Computed values

* bilayer of ZrSSe (S-Zr-Se from the bottom) on HfSe2 in AbC AcB stacking, sites lettered from the bottom, anions in capitals, strained to a common lattice: HSE06 on r2SCAN+rVV10 geometries (remark: not checked against measurements) valence band edge E_v at the zone centre relative to the vacuum above the top surface -6.126 eV, proportion of the valence-band-edge state localised in layer 1 from the bottom 99 %, proportion of the valence-band-edge state localised in layer 2 from the bottom 1 %, CB edge position (M point) vs. top vacuum level -5.025 eV, wavefunction weight on layer 1 from the bottom at the conduction band edge E_c 8 %, wavefunction weight on layer 2 from the bottom at the conduction band edge E_c 92 %
* a bilayer of MoSiGeN4 (N-Si-N-Mo-N-Ge-N from the bottom) on MoSiGeN4 (N-Ge-N-Mo-N-Si-N from the bottom) in AbBcBbA BcCaCcB stacking, sites lettered from the bottom, anions in capitals: rev-vdW-DF2 with spin-orbit coupling (remark: not checked against measurements) valence band edge E_v at the zone centre relative to the vacuum above the top surface -5.778 eV, proportion of the valence-band-edge state localised in layer 1 from the bottom 95 %, proportion of the valence-band-edge state localised in layer 2 from the bottom 5 %, K-point conduction-band minimum (CBM) measured from the upper-surface vacuum level -4.592 eV, wavefunction weight on layer 1 from the bottom at the conduction band edge E_c 0.00 %, wavefunction weight on layer 2 from the bottom at the conduction band edge E_c 100 %
* a bilayer of ZrSSe (S-Zr-Se from the bottom) on SnS2 in AbC BaC stacking, sites lettered from the bottom, anions in capitals, strained to a common lattice: r2SCAN+rVV10 (remark: not checked against measurements) valence band edge E_v at the zone centre relative to the vacuum above the top surface -6.170 eV, proportion of the valence-band-edge state localised in layer 1 from the bottom 0.00 %, proportion of the valence-band-edge state localised in layer 2 from the bottom 100 %, CB edge position (M point) vs. top vacuum level -5.293 eV, wavefunction weight on layer 1 from the bottom at the conduction band edge E_c 95 %, wavefunction weight on layer 2 from the bottom at the conduction band edge E_c 5 %
* an antiparallel bilayer of MgCl2 on PtSe2 in AbC AcB stacking, sites lettered from the bottom, anions in capitals, strained to a common lattice: HSE06 on r2SCAN+rVV10 geometries (remark: not checked against measurements) valence band edge E_v at the zone centre relative to the vacuum above the top surface -5.881 eV, proportion of the valence-band-edge state localised in layer 1 from the bottom 100 %, proportion of the valence-band-edge state localised in layer 2 from the bottom 0.00 %, conduction band edge at a fraction 0.44 of the Γ→M path, referenced to the vacuum level above the slab -3.976 eV, wavefunction weight on layer 1 from the bottom at the conduction band edge E_c 99 %, wavefunction weight on layer 2 from the bottom at the conduction band edge E_c 1 %
* 5-layer stack of InSe in AbbA BccB CaaC BccB CaaC stacking, sites lettered from the bottom, anions in capitals: rev-vdW-DF2 (remark: not checked against measurements) valence band maximum with respect to the top-surface vacuum level -5.590 eV, CB edge position vs. top vacuum level -5.073 eV
* 6-layer AbACaCAbABcBCaCAbA MoS2, sites lettered from the bottom, anions in capitals: rev-vdW-DF2 with spin-orbit coupling (remark: not checked against measurements) valence band edge E_v at the zone centre relative to the vacuum above the top surface -5.618 eV, proportion of the valence-band-edge state localised in layer 1 from the bottom 0.00 %, proportion of the valence-band-edge state localised in layer 2 from the bottom 1 %, proportion of the valence-band-edge state localised in layer 3 from the bottom 7 %, proportion of the valence-band-edge state localised in layer 4 from the bottom 28 %, proportion of the valence-band-edge state localised in layer 5 from the bottom 46 %
* AbbA–BccB–CbbC–BccB-stacked 4L GaS, sites lettered from the bottom, anions in capitals: rev-vdW-DF2 (remark: not checked against measurements) valence band maximum with respect to the top-surface vacuum level -5.936 eV, CB edge position vs. top vacuum level -4.175 eV
* 1L-GaS on polar 1L-CuBiP2S6, √3×√3 on 1×1 cells, rotated by 30°, the polar layer strained to fit, the polar layer's dipole towards GaS, which lies on its side with the Cu: HSE06 on r2SCAN+rVV10 geometries (remark: not checked against measurements) valence band maximum relative to the vacuum above (at 0.47 of the way from Γ to M in the supercell's folded zone) -6.346 eV, proportion of the valence-band-edge state localised in layer 1 from the bottom 91 %, proportion of the valence-band-edge state localised in layer 2 from the bottom 9 %, conduction band minimum at M of the folded supercell zone, referenced to the vacuum above -3.589 eV, wavefunction weight on layer 1 from the bottom at the conduction band edge E_c 5 %, wavefunction weight on layer 2 from the bottom at the conduction band edge E_c 95 %
* bilayer of GaSe-type Ga2SSe (Se-Ga-Ga-S from the bottom) on PtSe2 in AbC BccB stacking, sites lettered from the bottom, anions in capitals, strained to a common lattice: HSE06 on r2SCAN+rVV10 geometries (remark: not checked against measurements) E_VBM relative to the top-surface vacuum level, at k = Γ + 0.21(K − Γ) -6.124 eV, proportion of the valence-band-edge state localised in layer 1 from the bottom 59 %, proportion of the valence-band-edge state localised in layer 2 from the bottom 41 %, conduction band edge at a fraction 0.44 of the Γ→M path, referenced to the vacuum level above the slab -4.254 eV, wavefunction weight on layer 1 from the bottom at the conduction band edge E_c 96 %, wavefunction weight on layer 2 from the bottom at the conduction band edge E_c 4 %
* vdW bilayer of Al2Te3 with α-In2Se3-type layers stacked AcBbA BcCaB and their four-coordinate sides in contact, sites lettered from the bottom, anions in capitals: optB86b-vdW (remark: not checked against measurements) valence band maximum with respect to the top-surface vacuum level -5.666 eV, CB edge position vs. top vacuum level -4.899 eV
* bilayer of SnSSe (S-Sn-Se from the bottom) in AbC BaC stacking, sites lettered from the bottom, anions in capitals: rev-vdW-DF2 (remark: not checked against measurements) valence band maximum with respect to the top-surface vacuum level -6.018 eV, CB edge position vs. top vacuum level -5.317 eV
* bilayer of HfSSe (Se-Hf-S from the bottom) on HfSe2 in AbC AcB stacking, sites lettered from the bottom, anions in capitals, strained to a common lattice: rev-vdW-DF2 (remark: not checked against measurements) valence band maximum with respect to the top-surface vacuum level -5.474 eV, CB edge position vs. top vacuum level -5.156 eV
* an α-In2Se3-type monolayer of GaInS3 (S-Ga-S-In-S from the bottom), relaxed from a polar start, fourfold metal below and sixfold above: DFT (PBEsol) (remark: not checked against measurements) valence band maximum with respect to the top-surface vacuum level -6.839 eV, CB edge position vs. top vacuum level -5.913 eV
* α-In2Se3-type In2SSe2 QL, atomic order S-In-Se-In-Se (bottom first), relaxed from a polar start, fourfold metal below and sixfold above: r2SCAN+rVV10 (remark: not checked against measurements; another form is lower than the polar one) VBM with respect to the top-side vacuum level (at 0.26 of the way from Γ to M) -6.615 eV, zone-center conduction-band minimum (CBM) measured from the upper-surface vacuum level -5.731 eV
* bilayer of H-WSeTe (Se-W-Te from the bottom) in AbA CaC stacking, sites lettered from the bottom, anions in capitals: DFT-LDA (remark: not checked against measurements) valence band maximum with respect to the top-surface vacuum level -4.266 eV, CB edge position vs. top vacuum level -3.447 eV
* 5-layer stack of H-MoTe2 in AbA BcB AbA BcB CaC stacking, sites lettered from the bottom, anions in capitals: rev-vdW-DF2 (remark: not checked against measurements) valence band maximum with respect to the top-surface vacuum level -5.060 eV, CB edge position vs. top vacuum level -4.248 eV
* bilayer of PtSSe (Se-Pt-S from the bottom) on HfS2 in AbC AcB stacking, sites lettered from the bottom, anions in capitals, strained to a common lattice: DFT-LDA (remark: not checked against measurements) valence band maximum with respect to the top-surface vacuum level -6.511 eV, CB edge position vs. top vacuum level -6.103 eV
* an SnS-type monolayer of PbSnTe2 (Sn and Te above, Pb and Te below), relaxed from a polar start: r2SCAN+rVV10 (remark: not checked against measurements) VBM relative to the vacuum level above, at 0.83 of the Γ–X line measured from Γ -4.516 eV, conduction band minimum at 0.83 of the way along Γ–Y relative to the top vacuum level -3.384 eV
* a parallel bilayer of GeI2 in AbC BcA stacking, sites lettered from the bottom, anions in capitals: r2SCAN+rVV10 (remark: not checked against measurements) E_VBM relative to the top-surface vacuum level, at k = Γ + 0.24(K − Γ) -5.964 eV, proportion of the valence-band-edge state localised in layer 1 from the bottom 50 %, proportion of the valence-band-edge state localised in layer 2 from the bottom 50 %, zone-center conduction-band minimum (CBM) measured from the upper-surface vacuum level -3.641 eV, wavefunction weight on layer 1 from the bottom at the conduction band edge E_c 50 %, wavefunction weight on layer 2 from the bottom at the conduction band edge E_c 50 %
* parallel bilayer of H-WTe2 on GaS in AbbA CaC stacking, sites lettered from the bottom, anions in capitals, strained to a common lattice: r2SCAN+rVV10 (remark: not checked against measurements) K-point valence band edge referenced to the upper vacuum level -4.911 eV, proportion of the valence-band-edge state localised in layer 1 from the bottom 0.00 %, proportion of the valence-band-edge state localised in layer 2 from the bottom 100 %, K-point conduction-band minimum (CBM) measured from the upper-surface vacuum level -3.788 eV, wavefunction weight on layer 1 from the bottom at the conduction band edge E_c 0.00 %, wavefunction weight on layer 2 from the bottom at the conduction band edge E_c 100 %
* a bilayer of HfSSe (S-Hf-Se from the bottom) in AbC AcB stacking, sites lettered from the bottom, anions in capitals: r2SCAN+rVV10 (remark: not checked against measurements) valence band edge E_v at the zone centre relative to the vacuum above the top surface -6.138 eV, proportion of the valence-band-edge state localised in layer 1 from the bottom 35 %, proportion of the valence-band-edge state localised in layer 2 from the bottom 65 %, CB edge position (M point) vs. top vacuum level -5.050 eV, wavefunction weight on layer 1 from the bottom at the conduction band edge E_c 48 %, wavefunction weight on layer 2 from the bottom at the conduction band edge E_c 52 %